Simulation summary

According to r²SCAN + SOC, triclinic Y2S6O21 [#2] has a r2SCAN gap with the coupling of 6.08 eV.